formula; case; functional; remark; result
SiH3 on Si(100)-(2×1) with each dimer atom capped by a single Cl; coverage 0.85 per nm², intact; r²SCAN+rVV10; "a self-trapped state could be lower; the gap nearly closes, so it's sensitive to the cell and method; at best metastable, as a reacted form is lower in r2SCAN+rVV10"; "deformation energy of the surface 0.51 eV; deformation energy of the adsorbate 0.18 eV; interaction energy of the deformed adsorbate and surface -1.16 eV; nonlocal dispersion term of the adsorption energy -0.26 eV; zero-point energy change on adsorption 0.15 eV; highest harmonic wavenumber of the adsorbate 2308 cm-1"
GeH4 adsorbed at the a-Si3N4 surface with 4.3 nm⁻² NH2 and 4.3 nm⁻² NH; coverage 0.86 per nm², intact; r²SCAN+rVV10; "one small patch, and a learned potential made the glass; the surface is metastable, as it has a lower form"; "deformation energy of the surface 0.01 eV; deformation energy of the adsorbate 0.01 eV; interaction energy of the deformed adsorbate and surface -0.35 eV; nonlocal dispersion term of the adsorption energy -0.20 eV; zero-point energy change on adsorption 0.04 eV; highest harmonic wavenumber of the adsorbate 2189 cm-1"
Hf(OiPr)4 adsorbed on hydroxylated monoclinic HfO2(-111), with 2.3 terminal OH and 2.3 bridging OH per nm²; coverage 0.57 per nm², intact; r²SCAN+rVV10; -; "deformation energy of the surface 1.21 eV; deformation energy of the adsorbate 1.70 eV; interaction energy of the deformed adsorbate and surface -7.16 eV; nonlocal dispersion term of the adsorption energy -1.26 eV"
HNMe2 adsorbed on α-cristobalite SiO2(101) with 4.9 F per nm²; coverage 0.61 per nm², intact; r²SCAN+rVV10; -; "deformation energy of the surface 1.26 eV; deformation energy of the adsorbate 0.05 eV; interaction energy of the deformed adsorbate and surface -2.01 eV; nonlocal dispersion term of the adsorption energy -0.24 eV"
SiCl4(ads) on clean Ru(10-10); coverage 1.09 per nm², intact; r²SCAN+rVV10; at best metastable, as a reacted form is lower in r2SCAN+rVV10; "deformation energy of the surface 0.21 eV; deformation energy of the adsorbate 5.34 eV; interaction energy of the deformed adsorbate and surface -8.59 eV; nonlocal dispersion term of the adsorption energy -0.77 eV; zero-point energy change on adsorption -0.03 eV; highest harmonic wavenumber of the adsorbate 377 cm-1"
EtSH adsorbed on GaN(0001), with OH on three in four of the top Ga atoms and H2O on the rest; coverage 0.95 per nm², intact; r²SCAN+rVV10; "the slab has an unscreened polarization field; the surface is metastable, as it has a lower form"; "deformation energy of the surface 0.11 eV; deformation energy of the adsorbate 0.00 eV; interaction energy of the deformed adsorbate and surface -0.64 eV; nonlocal dispersion term of the adsorption energy -0.24 eV"
Ta(NtBu)(NEt2)3 adsorbed on Mo(110), with half a layer of O in threefold hollows (2×1); coverage 0.55 per nm², intact; r²SCAN+rVV10; -; "deformation energy of the surface 0.79 eV; deformation energy of the adsorbate 2.59 eV; interaction energy of the deformed adsorbate and surface -5.63 eV; nonlocal dispersion term of the adsorption energy -1.77 eV"
tBuSH adsorbed on bare Cu(111); coverage 1.14 per nm², intact; r²SCAN+rVV10; -; "deformation energy of the surface 0.06 eV; deformation energy of the adsorbate 0.03 eV; interaction energy of the deformed adsorbate and surface -1.11 eV; nonlocal dispersion term of the adsorption energy -0.44 eV"
AlEt3 adsorbed on TiN(111), with a full layer of O in the places of the next N, and H on one O in three; coverage 1.08 per nm², intact; r²SCAN+rVV10; an idealized termination; "deformation energy of the surface 0.29 eV; deformation energy of the adsorbate 0.86 eV; interaction energy of the deformed adsorbate and surface -2.93 eV; nonlocal dispersion term of the adsorption energy -0.65 eV"
SiF4 on the clean rutile TiO2(110) surface; coverage 0.87 per nm², intact; r²SCAN+rVV10; at best metastable, as a reacted form is lower in r2SCAN+rVV10; "deformation energy of the surface 0.03 eV; deformation energy of the adsorbate 0.02 eV; interaction energy of the deformed adsorbate and surface -0.76 eV; nonlocal dispersion term of the adsorption energy -0.28 eV; zero-point energy change on adsorption 0.02 eV; highest harmonic wavenumber of the adsorbate 1059 cm-1"
atomic O adsorbed on chlorinated α-Al2O3(0001), with 5.1 terminal Cl and 5.1 bridging OH per nm²; coverage 0.73 per nm²; r²SCAN+rVV10; "at best metastable, as a reacted form is lower in r2SCAN+rVV10; a bond of the surface opens"; "deformation energy of the surface 4.01 eV; interaction energy of the deformed adsorbate and surface -5.72 eV; nonlocal dispersion term of the adsorption energy -0.11 eV; zero-point energy change on adsorption 0.10 eV; highest harmonic wavenumber of the adsorbate 823 cm-1"
TiCl4 on the Co(0001) surface covered by one monolayer of H occupying fcc threefold hollows; coverage 1.19 per nm², intact; r²SCAN+rVV10; -; "deformation energy of the surface 0.00 eV; deformation energy of the adsorbate 0.00 eV; interaction energy of the deformed adsorbate and surface -0.46 eV; nonlocal dispersion term of the adsorption energy -0.36 eV; zero-point energy change on adsorption 0.01 eV; highest harmonic wavenumber of the adsorbate 502 cm-1"
CH2 on a distorted clean cubic TaN(100) surface; coverage 0.65 per nm², intact; r²SCAN+rVV10; "the thin slab distorts; the surface is metastable, as it has a lower form"; "deformation energy of the surface 1.08 eV; deformation energy of the adsorbate 0.22 eV; interaction energy of the deformed adsorbate and surface -5.47 eV; nonlocal dispersion term of the adsorption energy -0.12 eV; zero-point energy change on adsorption 0.19 eV; highest harmonic wavenumber of the adsorbate 3077 cm-1"
MeOH adsorbed on Si0.5Ge0.5(100)-(2×1), with one Cl on each dimer atom; coverage 0.82 per nm², intact; r²SCAN+rVV10; one random arrangement of the alloy; "deformation energy of the surface 0.17 eV; deformation energy of the adsorbate 0.02 eV; interaction energy of the deformed adsorbate and surface -0.53 eV; nonlocal dispersion term of the adsorption energy -0.21 eV; zero-point energy change on adsorption 0.06 eV; highest harmonic wavenumber of the adsorbate 3724 cm-1"
Hf(NMe2)4 adsorbed on a free sheet of graphene; coverage 0.77 per nm², intact; r²SCAN+rVV10; -; "deformation energy of the surface 0.00 eV; deformation energy of the adsorbate 0.08 eV; interaction energy of the deformed adsorbate and surface -0.75 eV; nonlocal dispersion term of the adsorption energy -0.53 eV"
TiBr4 adsorbed on bare CoSi2(111), ending in a Si-Co-Si trilayer; coverage 0.91 per nm², intact; r²SCAN+rVV10; "partly dissociated, with a bond stretched by over 18%; at best metastable, as a reacted form is lower in r2SCAN+rVV10"; "deformation energy of the surface 0.48 eV; deformation energy of the adsorbate 3.19 eV; interaction energy of the deformed adsorbate and surface -5.11 eV; nonlocal dispersion term of the adsorption energy -0.70 eV; zero-point energy change on adsorption -0.01 eV; highest harmonic wavenumber of the adsorbate 369 cm-1"